1. Ba5Rh2Zn5 (C2/m): r2SCAN per-atom electron population of the occupied Ba(5p) states 6.0, centroid of the occupied Ba 5p PDOS (E_F = 0) -14.02 eV, per-atom electron population of the occupied Rh(4d) states 9.0, centroid of the occupied Rh 4d PDOS (E_F = 0) -1.84 eV, per-atom electron population of the occupied Zn(3d) states 10, centroid of the occupied Zn 3d PDOS (E_F = 0) -7.31 eV
2. MnSbTe (P3m1): r2SCAN+rVV10 per-atom electron population of the occupied Mn(3d) states 5.6, centroid of the occupied Mn 3d PDOS (E_F = 0) -3.02 eV, per-atom electron population of the occupied Sb(5s) states 1.8, centroid of the occupied Sb 5s PDOS (E_F = 0) -8.92 eV, per-atom electron population of the occupied Sb(5p) states 3.4, centroid of the occupied Sb 5p PDOS (E_F = 0) -2.43 eV
3. Ga3Cl7 (Pna21): r2SCAN+rVV10 C44 9.6 GPa, C55 7.1 GPa, C66 5.5 GPa
4. Sr2NiCu3 (Fmmm): r2SCAN average Bader charge of Sr 1.33 e, average Bader charge of Ni -0.75 e, average Bader charge of Cu -0.64 e
5. Cs3RbNa2Bi2 (P3m1): r2SCAN + SOC r2SCAN-calculated gap including spin-orbit effects 0.06 eV
6. Tl2Cd2TeO6 (C2/m): HSE06 calculated VBM–CBM gap 2.1 eV
7. ScTi3Ru4 (Pmmm): r2SCAN ε_2^inter(3 eV) 26, ε_2^inter(5 eV) 14
8. AuAlS2 (Ibam): r2SCAN+rVV10 CBM effective mass 0.40 mₑ